Calculated properties

We ran r²SCAN-D4//ωB97X-D3(BJ) on electron-impact ion-pair formation from gas-phase AsOBr2 giving AsBr2⁺ and O⁻ (remark: not checked against measurements) and found that its thermochemical threshold energy at 0 K is 10.47 eV.
When the gas-phase dissociative ionization e⁻ + TaF5(NMe3) → TaF5⁺ + NMe3 + 2 e⁻ is calculated with ωB97M-V//ωB97X-D3(BJ) (remark: not checked against measurements), the thermochemical threshold energy at 0 K is 14.84 eV.
When the gas-phase dissociative electron attachment e⁻ + Ir(hfac) → Ir⁻ + hfac (hfac: hexafluoroacetylacetonato) is calculated with B2GP-PLYP-D3(BJ)//ωB97X-D3(BJ) (remark: not checked against measurements), the thermochemical threshold energy at 0 K is 2.23 eV.
We ran PBE0-D3(BJ)//ωB97X-D3(BJ) on the gas-phase dissociative ionization e⁻ + SnCl2(NMe2) → SnCl(NMe2)⁺ + Cl + 2 e⁻ (remark: not checked against measurements; a structure keeps a stray imaginary mode) and found that its thermochemical threshold energy at 0 K is 10.05 eV.